| Formula | Space group | System | Theory | Remark | Result |
|---|---|---|---|---|---|
| Ta(NH₃)Cl₄(ads) → Ta(NH₂)Cl₄(ads) + H(ads) on ε-TaN(10-11) (N termination) | - | - | harmonic transition-state theory on rev-vdW-DF2 | this method missed its lab check on barriers; a bond is so stretched that an adsorbate may be little more than its pieces | log10 of the backward rate constant in s⁻¹ (300 °C, per site at unit coverages) -4.7 |
| gaseous ReBr3⁺ | - | cation of: rhenium tribromide | ωB97M-V//ωB97X-D3(BJ) | - | ground-state spin multiplicity 4 |
| the gas-phase dissociation ZrH3(SH)⁺ (rearranged) → ZrH2(SH) + H⁺ | - | - | ωB97M-V//ωB97X-D3(BJ) | not checked against measurements | dissociation energy at 0 K 8.40 eV |
| pair of neutral Al and Mo atoms in vacuum | - | lowest-energy state found, zero impact parameter, as a function of c.m. collision energy | scalar-relativistic LDA | not checked against measurements | distance of closest approach (at 1 eV) 1.824 Å; distance of closest approach (at 3 eV) 1.703 Å; distance of closest approach (at 10 eV) 1.499 Å; distance of closest approach (at 30 eV) 1.268 Å; distance of closest approach (at 100 eV) 0.999 Å; distance of closest approach (at 300 eV) 0.741 Å |
| gas-phase formation of SiH₃SiHI₂ and H₂ from SiH₂I₂ and SiH₄ by silylation | - | - | r2SCAN-D4//ωB97X-D3(BJ) | not checked against measurements | reaction enthalpy at 298 K -1.4 kJ/mol |
| gaseous HCl | - | - | PBE0-D3(BJ) | - | dipole moment 1.11 D; HOMO energy -9.49 eV; calculated HOMO-LUMO gap 9.04 eV; zero-point energy 17.9 kJ/mol; standard entropy at 298 K 187 J/(mol K) |
| aqueous cleavage of the Si-C bond of Si(OH)3-CH2NH2 (a cluster model of a low-k film, as made or after a plasma) by water | - | associative reaction in pure water with 3 more waters included explicitly | ωB97M-V/C-PCM//B3LYP-D4 | this method missed its lab check; the change with temperature is unreliable | log10 of the Eyring rate per bond in s⁻¹ (80 °C, in pure water) -3.0; log10 of the Eyring rate per bond in s⁻¹ (160 °C, in pure water) -1.7 |
| amorphous Si₃N₄ bearing 4.3 NH₂ groups and 4.3 NH groups per square nanometer | - | surface Si atom (bonded to 3 N, and to N of the adsorbate; 1.3 Å below the adsorbate-free surface's top heavy atom) beside intact adsorbed ZrCp(NMe2)3, surface concentration Γ = 0.86 nm⁻² | PBEsol ΔSCF on r2SCAN+rVV10 geometries | its lab check passed, but had no case like this; one small patch, and a learned potential made the glass; the surface is metastable, as it has a lower form; partly dissociated, with a bond stretched by over 18%; a bond of the surface opens | core-level Si 2p3/2 binding energy (from the vacuum level of the adsorbate-free surface, calibrated to one measured line) 105.85 eV; core-level Si 2p3/2 binding-energy shift (relative to the substrate's own line) 0.74 eV |
| gas-phase reaction MoCl5 + cyclo[NHSiH2NHSiH2] → Mo(cyclo[NSiH2NHSiH2])Cl4 + HCl | - | second reactant: a molecular model of a silazane ring of two Si; surface modeled: silicon nitride | r2SCAN-D4//ωB97X-D3(BJ) | not checked against measurements; a structure keeps a stray imaginary mode | activation enthalpy at 298 K (from separated reactants, doublet path) -14.7 kJ/mol |
| CoSi₂ | Fm-3m | cubic fluorite phase | r²SCAN | - | Bader charge of Si (on the site beside 4 Co and 6 Si) 0.62 e; Bader charge of Co (on the site beside 8 Si) -1.23 e |
| methyl-functionalized amorphous SiO₂ (model of SiOCH) with 2.8 Si-CH₃/nm² and 1.4 OH/nm² | - | reaction HCOOH → CH2O2(CH3)* (in which the surface's Si-C bond parts, with what it took from the surface in brackets), A = 1.45 nm², P = 10 Pa | transition-state theory on rev-vdW-DF2//r2SCAN+rVV10 | this method missed its lab check on sticking probabilities; one patch of a glass that a learned potential made; the slab may have a lower form; with estimated vibrations | log10 of the net rate per site in s⁻¹, ignoring competing reactions (150 °C) -29.9; log10 of the net rate per site in s⁻¹, ignoring competing reactions (250 °C) -24.4; log10 of the net rate per site in s⁻¹, ignoring competing reactions (350 °C) -20.6; log10 of the net rate per site in s⁻¹, ignoring competing reactions (450 °C) -17.8 |
| non-crystalline HfO₂ with 6.7 surface OH groups per square nanometer | - | reaction O-H* + Hf(MeCp)2Me(OMe) → O-Hf(MeCp)2(OMe)* + CH4 (Hf(MeCp)2Me(OMe) = methoxo(methyl)bis(methylcyclopentadienyl)hafnium) at a full inhibitor layer of acetic acid (bound by AcOH + OH* → C2H3O2* + H2O; 6.7 per nm²), less one molecule per cell,, slab cell with a surface area of 1.19 nm² | HSE06-D3(BJ)//r2SCAN+rVV10 | not checked against measurements; a lower path may exist; a spectator ligand has slipped on or left its metal; a surface atom is drawn up, over an unknown barrier; an unconfirmed saddle; one patch of a glass that a learned potential made | transition-state energy (relative to the separated reactants) 1.10 eV; activation barrier (from the adsorbed state) 1.94 eV; shift of the transition-state energy by the inhibitor (inhibited less uninhibited surface, each at its best site) 1.76 eV |
| reaction Ti(CH3CH(CH3)O)4* → Ti(CH3CH(CH3)O)3(CH3C(CH3)O)* + H* on Al-terminated Al3Ti(110) | - | - | harmonic transition-state theory on r2SCAN+rVV10//rev-vdW-DF2 | the same calculation in rev-vdW-DF2 missed its lab check on barriers; a lower minimum than the products' lies just after the saddle | log10 of the backward rate constant in s⁻¹ (300 °C, per site at unit coverages) 3.3 |
| gas-phase dissociative ionization e⁻ + Et2O → OEt⁺ (rearranged) + C2H5 + 2 e⁻ | - | parent molecule: diethyl ether | CCSD(T)//ωB97X-D3(BJ) | - | thermochemical threshold energy at 0 K 9.93 eV |
| gas-phase oxidative addition IrCp + H2 → IrH2Cp | - | - | ωB97X-D3(BJ) | - | reaction entropy at 298 K and 1 bar -137.9 J/(mol K); zero-point contribution to the reaction enthalpy 19.2 kJ/mol |
| gas-phase reaction SiH3(NsBu2) → SiH(NsBu2) + H2 | - | - | transition-state theory on ωB97M(2)//PBE0-D3(BJ) | not checked against measurements | log10 of the high-pressure rate constant in s⁻¹ (200 °C) -15.5; log10 of the high-pressure rate constant in s⁻¹ (300 °C) -10.4; log10 of the high-pressure rate constant in s⁻¹ (400 °C) -6.9 |